{"compound": "interstitially incorporated Ir in amorphous HfSiO4", "system": "q = +2, average of the lowest-energy sites of the cells", "method": "DFT (r2SCAN)", "remark": "this method missed its lab check; a learned potential made the glass", "dNN of Ir [angstrom]": 2.03}